Simulation summary

Task: estimate the r2SCAN+rVV10 result for the ordered Sn$_{0.5}$Ge$_{0.5}$S (011) surface (space group No. 26).
Answer: E$_{surf}$ 0.41 J m-2

Task: estimate the HSE06 hybrid DFT result for CsNd$_2$CuS$_4$ (space group No. 63).
Answer: average volume per atom 26.2 Å^3/atom

Task: estimate the r2SCAN (on a learned potential's structures, which DFT didn't relax again where its forces were small, with any size correction from that potential's own relaxations) result for Ba$_4$FePaO$_8$ (space group No. 65) (remark: here with no correction for the supercell's size).
Answer: O vacancy migration barrier along the lowest-energy path 0.32 eV

Q: What does r2SCAN meta-GGA give for K$_2$CdO$_2$ (space group No. 60)?
A: The r2SCAN high-frequency relative permittivity is 3.34.

Q: What does r2SCAN meta-GGA give for the (110) surface of Fe3Si (space group Fm-3m)?
A: The vacuum work function is 4.73 eV.

Q: What does r2SCAN+U give for Ca4Ti4O11 (space group P1)?
A: The heat of formation is -3.30 eV/atom.

Q: What does r2SCAN meta-GGA give for dilute-limit P incorporation in HfNb$_3$C$_4$ (space group No. 221)?
A: The heat of solution of phosphorus on the carbon sublattice is 0.95 eV, the E$_{sol}$(P_C) at the solubility limit is 1.98 eV and the volume change per P atom substituting for C is 11.0 Å^3.

Q: What does r2SCAN, against HSE06's band edges give for Ti at the W position (TiW) in Zn$_3$WN$_4$ (space group No. 31)?
A: The donor ionisation energy (E$_C$ − E$_D$) is 2.86 eV, the energy of the defect's acceptor level (E$_{VBM}$ = 0) is 0.98 eV and the depth of the defect's deepest level from the nearer band edge is 0.98 eV.

Q: What does r2SCAN meta-GGA give for a dilute Ru solute in Sc3Hf5N8 (space group R-3m)?
A: The ΔH$_{sol}$(Ru) is 2.28 eV, the enthalpy of solution of Ru at saturation is 2.28 eV and the relaxation volume of the Ru solute is -3.7 Å^3.

Task: estimate the HSE06 hybrid DFT result for orthorhombic perovskite praseodymium indate.
Answer: mass per unit volume 7.31 g cm⁻³ and signed distance to the hull of all other phases (positive above) 7 meV atom⁻¹

Q: What does r2SCAN meta-GGA give for Cu$_2$AlBSe$_4$ (space group No. 82)?
A: The heat of formation is -0.46 eV/atom.

Task: estimate the r2SCAN+rVV10 result for the Ti$_2$SnO$_6$ (11$\bar{2}$2) surface (space group No. 162).
Answer: E$_{surf}$ 1.40 J m-2

Q: What does r2SCAN meta-GGA give for kesterite Cu$_2$BeSnSe$_4$?
A: The mass per unit volume is 5.50 g cm⁻³, the signed distance to the hull of all other phases (positive above) is 18 meV atom⁻¹ and the cohesive energy of the solid is 3.60 eV/atom.

Q: What does r2SCAN+rVV10 give for Hf$_3$Te (space group No. 129)?
A: The shear modulus μ is 40 GPa and the Young's modulus is 98 GPa.

Task: estimate the the study of adsorption in HSE06+D4 (starting from r2SCAN's structures) result for the CuCdVO$_4$ (010) surface (space group No. 63).
Answer: HSE06-D4 adsorption energy of H$_2$O -0.87 eV, HSE06-D4 adsorption energy of NH$_3$ -1.06 eV and ΔE$_{ad}$(H$_2$O) − ΔE$_{ad}$(NH$_3$) from D4-corrected HSE06 0.19 eV

Q: What does DD-r2SCANH with spin-orbit coupling give for ordered Hf$_{0.75}$Ti$_{0.25}$O$_2$ (space group No. 121)?
A: The computed electronic band gap is 5.76 eV.